Simulation summary

compound & space group & case & theory & remark & result \\
\hline
LuOF & R-3m & (0001) surface, 18.6 Å film & SevenNet-l3i5 (machine-learned potential) & - & surface energy γ 1.1 J/m^2 \\
PbHgSe$_{2}$ & R3m & freestanding sheet, 2 layers & r2SCAN+D3(BJ) & doubtful & EA 5.7 eV \\
LiBiI$_{4}$ & Imma & - & DFT-PBE & - & ΔH$_{f}$ -0.9 eV per atom \\
TiVO$_{4}$ & I$\bar{4}$m2 & (100)-oriented surface, 7.5 Å film & SevenNet-l3i5 (machine-learned potential) & - & surface energy γ 0.5 J/m^2 \\
ordered Ga$_{0.8}$Al$_{0.2}$As & Cm & (010)-oriented surface, 6.1 Å film & HSE06@PBE & - & EA 4.5 eV \\
β-potassium bismuth sulfide & - & (11$\bar{2}$0)-oriented surface, 10.4 Å film & DFT (r2SCAN) & - & surface energy γ 0.5 J/m^2 \\
GaAlO$_{3}$ & R32 & Cl substitutional on O (site 1 of 2), 1 in 24 & SevenNet-l3i5 (machine-learned potential) & - & energy of substitution 5.1 eV \\
tricobalt tetraselenide & C2/m & - & DFT (LDA) & - & magnetization M 0.1 μB per atom \\
niobium pentoxide & Pmmn & (010)-oriented surface, 12.8 Å film & DFT-PBEsol & doubtful: it includes the strain energy of another functional's geometry & surface energy γ 0.8 J/m^2 \\
MoAl$_{5}$ & C2/c & Sn substitutional on Al (next to 10 Al and 2 Mo), 1 in 30 & DFT-PBE & - & energy of substitution 1.5 eV \\
Na$_{3}$Pb$_{2}$ & Cmmm & - & DFT (LDA) & - & unit-cell parameter a 5.300 Å; b-axis lattice constant 15.19 Å; length of lattice vector c 3.547 Å; ρ$_{calc}$ 5.622 g/cm³; average nearest-neighbor distance 3.253 Å; shortest interatomic distance 3.239 Å \\
AgIn & P$\bar{6}$m2 & (11$\bar{2}$0)-oriented surface, 4.8 Å film & DFT (LDA) & - & work function φ 4.4 eV \\